Simulation summary

Formula	Space group	Case	Method	Result
Sr3Ni2O5	Immm	+2.4% biaxial strain in the (100) plane	PBE+U	computed band gap E_g 0.0 eV
SnGeSi₁₀	Cm, #8	-1% (100) biaxial strain	DFT-r2SCAN	conduction-band effective mass 0.27 m₀